Computed values

crystal; symmetry; system; method; remark; result
carbon; Fd-3m; substitutional Au atom, charge +1, spin 1, about C3v symmetry; DD-PBE0 on HSE06 geometries; -; "summed spin population Σρ(Au) 0.38 electrons; summed spin population Σρ(C) 1.62 electrons"
zinc-blende gallium monophosphide; F-43m; Au dopant on a Ga site, charge +1, spin 3/2, about Td symmetry; hybrid DFT (HSE06); the ground state is unsure; "summed spin population Σρ(Au) 0.50 electrons; summed spin population Σρ(Ga) 0.27 electrons; summed spin population Σρ(P) 2.23 electrons"